DFT results

Formula & System & Functional & Remark & Built-in potential V$_{bi}$ (n-type Schottky barrier at the top electrode minus that at the bottom, at D = 0) [V] \\
\hline
short-circuited Ru(0001)/HfO$_2$(111)/Ru(0001) capacitor with a polar Pca2_1 film & 6 cation planes thick, hcp Ru strained to fit the film, abrupt single-domain model, polarization counted from cubic fluorite, with 1 O removed for each outermost cation at its top interface & PBEsol on r2SCAN+rVV10 geometries & not checked against measurements; such voltages were far off in lab checks, mostly with the wrong sign & -0.34 \\
short-circuited Ru(0001)/ZrO$_2$(111)/Ru(0001) capacitor with a polar Pca2_1 film & 6 cation planes thick, hcp Ru strained to fit the film, abrupt single-domain model, polarization counted from cubic fluorite, with 1/2 O added and 1/2 H added for each outermost cation at its top interface & PBEsol on r2SCAN+rVV10 geometries & not checked against measurements; such voltages were far off in lab checks, mostly with the wrong sign & 0.25 \\
a shorted capacitor of polar (Pca21) Hf0.5Zr0.5O2 (001) between O-ended RuO2(100) electrodes & 8 cation planes thick, ordered alloy, rutile RuO2 strained to fit the film, abrupt single-domain model, polarization counted from cubic fluorite, with 1/2 O removed and 1/2 F added for each outermost cation at its top interface & RPBE on r2SCAN+rVV10 geometries & not checked against measurements; an electrode reconstructed; sensitive to spin; such voltages were far off in lab checks, mostly with the wrong sign & -0.16 \\
wurtzite Al$_{0.67}$Sc$_{0.33}$N(0001) thin-film capacitor with its top and bottom Mo(110) electrodes shorted together & 8 cation planes thick, ordered alloy with zigzag chains of the rarer cation, bcc Mo strained to fit the film, single domain, with Mg in place of all the outermost cations at its top interface & RPBE on r2SCAN+rVV10 geometries & not checked against measurements; an interface reacted; such voltages were far off in lab checks, mostly with the wrong sign & 0.25 \\
short-circuited W(110)/Hf$_{0.5}$Zr$_{0.5}$O$_2$(001)/W(110) capacitor with a polar Pca2_1 film & 8 cation planes thick, ordered alloy, bcc W strained to fit the film, abrupt single-domain model, polarization counted from cubic fluorite, with 1 O added for each outermost cation at its top interface & RPBE on r2SCAN+rVV10 geometries & not checked against measurements; such voltages were far off in lab checks, mostly with the wrong sign & -0.05 \\
a shorted capacitor of polar (Pca21) Hf0.5Zr0.5O2 (001) between Mo(110) electrodes & 8 cation planes thick, ordered alloy, bcc Mo strained to fit the film, abrupt single-domain model, polarization counted from cubic fluorite, with Mg in place of all the outermost cations and 1 O removed for each outermost cation at its top interface & PBEsol on r2SCAN+rVV10 geometries & not checked against measurements; such voltages were far off in lab checks, mostly with the wrong sign & 0.91 \\
a shorted capacitor of polar (Pca21) HfO2 (001) between Ti-ended TiN(111) electrodes & 8 cation planes thick, rock-salt TiN strained to fit the film, abrupt single-domain model, polarization counted from cubic fluorite, with 1/2 O added and 1/2 H added for each outermost cation at its top interface & r2SCAN+rVV10 & not checked against measurements; such voltages were far off in lab checks, mostly with the wrong sign & -0.06 \\
a shorted capacitor of polar (Pca21) Hf0.5Zr0.5O2 (111) between Rh(111) electrodes & 6 cation planes thick, ordered alloy, fcc Rh strained to fit the film, abrupt single-domain model, polarization counted from cubic fluorite, with 1 O removed for each outermost cation at its top interface & RPBE on r2SCAN+rVV10 geometries & not checked against measurements; such voltages were far off in lab checks, mostly with the wrong sign & -0.46 \\
a shorted capacitor of polar (Pca21) ZrO2 (001) between Ti-ended TiN(111) electrodes & 8 cation planes thick, rock-salt TiN strained to fit the film, abrupt single-domain model, polarization counted from cubic fluorite, with 1/2 O removed and 1/2 F added for each outermost cation at its top interface & RPBE on r2SCAN+rVV10 geometries & not checked against measurements; a band edge is near the Fermi level in r2SCAN+rVV10, so carriers may spill into the film; electrons in the film probably pin an interface's barrier; such voltages were far off in lab checks, mostly with the wrong sign & 0.17 \\